Simulation summary

(111)-oriented Si slab with one Si-H bond per top atom, to which 1.7 HCl per nm² is then added, recoil ejection of SiH2 from the surface, kick along the outward normal to the group SiH2 as a whole, which has 2 Si-Si bonds to the surface and whose Si lies 0.93 Å below the highest atom, 1.15 nm² cell at 0 K, one trajectory after a recoil of 6.658 eV
functional: r2SCAN molecular dynamics
rise of the SiH2 (at 8.31 fs): 0.53 Å
rise of the SiH2 (at 17.41 fs): 1.05 Å
rise of the SiH2 (at 27.21 fs): 1.51 Å
rise of the SiH2 (at 41.74 fs): 2.00 Å
rise of the SiH2 (at 64.78 fs): 2.54 Å